First-principles data

GGA-PBEsol run on PdSe [P42/mmc], (101) surface, 6.3 Å film (remark: doubtful: this method may have relaxed the cell to another structure than the given one) finished: computed band gap = 0.00 eV; vs experimental value: bulk PdSe (P42/m): band gap 0.2 eV (thermal gap)
r²SCAN+rVV10 run on Bi₂In₂STe₅ [P2/m] finished: computed band gap = 0.00 eV
HSE run on Mg₃Pd, (11-20) film, roughly 12 Å in thickness, outermost Mg sites occupied by Li finished: computed band gap = 0.00 eV
HSE run on Ca2Cu3Zn [P63/mmc], (10-10) surface, 9.2 Å film finished: computed band gap = 0.00 eV